With PET-MAD-S 1.6 (machine-learned potential), we obtain for SrAgSi3 (strontium silver silicide) [No. 107] ((110) in-plane biaxial strain of -1.2%) an energy relative to the unstrained cell of 1.818 meV/atom and a mean in-plane stress, positive in tension of -1.224 GPa.
Calculations on Al5P3As2 [R3m] (-2.4% biaxial strain in the (0001) plane) with DFT-PBEsol yield an energy relative to the unstrained cell of 14.19 meV/atom and a mean in-plane stress, positive in tension of -4.497 GPa.
With GFN1-xTB (tight binding), we obtain for Ga3AlN4 [Amm2] (+3% uniaxial strain along [001]) an energy relative to the unstrained cell of 3.550 meV/atom and a uniaxial stress, positive in tension of 3.015 GPa.
Calculations on SrTiSb (strontium titanium antimonide) [No. 139] ((110) in-plane biaxial strain of +1%, no out-of-plane cell relaxation) with MACE-MPA-0 (machine-learned potential) yield an energy relative to the unstrained cell of 1.561 meV/atom and a mean in-plane stress, positive in tension of 0.870 GPa.
Calculations on Mg4CuGa intermetallic [No. 97] ((100) in-plane biaxial strain of -3%) with HSE03 (remark: doubtful) yield an energy relative to the unstrained cell of 2.474 meV/atom.
With PET-OMAD-S (machine-learned potential), we obtain for wurtzite-derived zinc silicon nitride (+3.6% shear, axes [001] and [100]) an energy relative to the unstrained cell of 3.638 meV/atom and a shear stress of 3.192 GPa.
With PBEsol+D3(BJ), we obtain for Ba2LuPO6 [No. 225] ((001) in-plane biaxial strain of +1.6%, no out-of-plane cell relaxation) an energy relative to the unstrained cell of 7.508 meV/atom and a mean in-plane stress, positive in tension of 6.188 GPa.
Calculations on β-gallium selenide [No. 194] (uniaxial ε_[1-100] = +1.5%, ε_⊥ = 0) with PET-OMat-S+D3(BJ) (machine-learned potential) yield an energy relative to the unstrained cell of 1.548 meV/atom and a uniaxial stress, positive in tension of 1.320 GPa.
Calculations on CrSi2 (chromium disilicide) [No. 70] ((001) in-plane biaxial strain of +3%, no out-of-plane cell relaxation) with rev-vdW-DF2 yield an energy relative to the unstrained cell of 25.70 meV/atom and a mean in-plane stress, positive in tension of 10.65 GPa.
Calculations on Mn2FeGa intermetallic [No. 216] ((001) in-plane biaxial strain of -3%) with HSE12 (remark: doubtful) yield an energy relative to the unstrained cell of 3.726 meV/atom and a mean in-plane stress, positive in tension of -0.835 GPa.
Calculations on ordered ZnS0.4Se0.6 [No. 44] (-1.2% axial strain in the [010] direction) with MACE-MPA-0 (machine-learned potential) yield an energy relative to the unstrained cell of 0.797 meV/atom and a uniaxial stress, positive in tension of -0.960 GPa.
With MACE-MPA-0 (machine-learned potential), we obtain for AlNbO4 (aluminum niobate) [No. 109] (+2.25% shear, axes [001] and [100]) an energy relative to the unstrained cell of 1.760 meV/atom and a shear stress of 2.338 GPa.